Computed values

Within r²SCAN+rVV10, 4H-SiC(0001), with one H on each top Si atom, after replacing 12.2 H per nm² by F (0.98 nm² cell) (remark: a rebuilt layer, which a real surface needn't reach; on the hexagonally stacked one of this polytype's two terraces; this method missed its lab check on level shifts) is found to have a change in the vacuum level from the unmodified surface, with potentials aligned deep in the slab of 2.23 eV.